According to harmonic transition-state theory on optB88-vdW//rev-vdW-DF2, *PF₂ → *PF + *F over Rh(100) (remark: the same calculation in rev-vdW-DF2 missed its lab check on barriers) has a base-10 logarithm of the forward reaction rate constant in s⁻¹ at 200 °C of 8.1, a base-10 logarithm of the forward reaction rate constant in s⁻¹ at 300 °C of 8.9, a base-10 logarithm of the forward reaction rate constant in s⁻¹ at 400 °C of 9.5 and a log10(k_rev/s⁻¹) at 300 °C, per site at unit coverages of 3.7.

At the harmonic transition-state theory on optB88-vdW//rev-vdW-DF2 level, H transfer from adsorbed CH₃CH₂I to the surface, leaving adsorbed CH₂CH₂I, on Ir(111) already bearing 1.9 MeCp ligands per square nanometer (1.61 nm² surface supercell) (remark: the same calculation in rev-vdW-DF2 missed its lab check on clean surfaces' barriers; further bonds break past the saddle) shows a base-10 logarithm of the forward reaction rate constant in s⁻¹ at 200 °C of 8.7, a base-10 logarithm of the forward reaction rate constant in s⁻¹ at 300 °C of 9.4, a base-10 logarithm of the forward reaction rate constant in s⁻¹ at 400 °C of 9.9 and a log10(k_rev/s⁻¹) at 300 °C, per site at unit coverages of 9.8.